NiTaB<sub>3</sub> [Cmcm, orthorhombic] by DFT (r2SCAN) → mean Bader basin volume (Ta) 10.9 Å³, mean Bader basin volume (Ni) 9.7 Å³, mean Bader basin volume (B) 7.7 Å³
Sr<sub>2</sub>BaO<sub>3</sub> [Immm, orthorhombic] by hybrid DFT (HSE06) → theoretical least direct gap 3.96 eV, theoretical band gap with spin-orbit coupling 3.90 eV
Rh<sub>2</sub>RuCr<sub>3</sub> [P4/mmm, tetragonal] by DFT (r2SCAN) → mean Bader basin volume (Cr) 10.4 Å³, mean Bader basin volume (Ru) 16.6 Å³, mean Bader basin volume (Rh) 16.7 Å³
UAc<sub>2</sub>Cs<sub>3</sub>S<sub>6</sub> [C2/m, monoclinic] by hybrid DFT (HSE06) → theoretical band gap 1.21 eV
Zn<sub>4</sub>AgPd<sub>5</sub> [P4/mmm, tetragonal] by DFT (r2SCAN) → theoretical band gap 0.00 eV
Rh<sub>5</sub>Fe [C2/m, monoclinic] by DFT (r2SCAN) → nearest neighbours (Fe–Rh) 2.62 Å, nearest neighbours (Rh–Rh) 2.65 Å
GaFe<sub>6</sub>Sc<sub>12</sub> [Im-3, cubic] by DFT (r2SCAN) → electrons per atom (filled shells, Sc 3d) 1.9, band centre from the Fermi level (filled shells, Sc 3d) -1.42 eV, electrons per atom (filled shells, Fe 3d) 6.9, band centre from the Fermi level (filled shells, Fe 3d) -2.30 eV, electrons per atom (filled shells, Ga 4s) 1.3, band centre from the Fermi level (filled shells, Ga 4s) -6.24 eV
GaRh<sub>5</sub>Mg<sub>2</sub>Si<sub>2</sub> [P4/mbm, tetragonal] by DFT (r2SCAN) → width of hyperbolic range 0.00 eV, mean interband ε2 from 800 to 2500 nm 34